Computed values

compound	symmetry	system	theory	remark	result
tetragonal Fe3AlSi2	P4/mmm, No. 123	-	DFT (r2SCAN)	-	density of states within about 0.4 eV of the Fermi energy 0.588 states/eV per atom
tetragonal NbIr2Cu	P4/mmm, No. 123	-	DFT (PBEsol)	-	enthalpy of formation -0.3 eV atom⁻¹
tetragonal Ti2MoRu	P4/mmm, No. 123	-	HSE03+SOC	without LO-TO splitting	maximum zone-center phonon frequency (no LO-TO splitting) 339 cm-1
tetragonal InZn2	I4/mmm, No. 139	-	AM05	-	enthalpy of formation 0.1 eV atom⁻¹
hexagonal AuCuGa2O4	P-6m2, No. 187	-	DFT (PBEsol)	without LO-TO splitting	maximum zone-center phonon frequency (no LO-TO splitting) 727 cm-1
cubic ZrPt3B	Pm-3m, No. 221	-	DFT (LDA)	without LO-TO splitting	maximum zone-center phonon frequency (no LO-TO splitting) 510 cm-1
trigonal Li2BaCaSb2	P-3m1, No. 164	-	AM05	-	V/N 27 Å^3/atom
MgSe	R3m	+3% uniaxial strain along [1-100]	DFT (PBEsol)	without LO-TO splitting	maximum zone-center phonon frequency (no LO-TO splitting) 302 cm-1
rhombohedral ZnRhF6	R-3, No. 148	biaxial ε∥ = +2.4%, (0001) plane	DFT (r2SCAN)	-	V/N 13 Å^3/atom
Tl2LiAgThO4	Cm	-	MACE-MPA-0 (machine-learned potential)	without LO-TO splitting	maximum zone-center phonon frequency (no LO-TO splitting) 722 cm-1
tetragonal Ga2STe2	I41md, No. 109	at the lattice parameters of In2STe2	MS-PBEl	-	computed bandgap energy 0.6 eV
rhombohedral BaGeO3	R-3, No. 148	biaxial ε∥ = +0.5%, (11-20) plane	rigid-ion Morse (force field)	-	V/N 14 Å^3/atom
tetragonal KAgBr2	P4/nmm, No. 129	-	r2SCAN+D3(BJ)-ATM	-	V/N 32 Å^3/atom
tetragonal LiCuGa2Se4	I-4, No. 82	-	TASK	-	orientationally averaged effective hole mass (harmonic average) 0.666 m0
hexagonal ZrCuSi	P-6m2, No. 187	-	hybrid DFT (HSE06)	-	enthalpy of formation -0.6 eV atom⁻¹
trigonal VMoAs2	P-3m1, No. 164	-	hybrid DFT (HSE06)	-	enthalpy of formation -0.4 eV atom⁻¹